TaRh3 in P63/mmc, (0001) surface, 8.8 Å film by HISS (remark: doubtful: it includes the strain energy of another functional's geometry) => specific surface energy 2.74 J/m^2
Pd8Au in I4/mmm, (100) surface, 8.3 Å film by WC (remark: doubtful: it includes the strain energy of another functional's geometry) => specific surface energy 2.01 J/m^2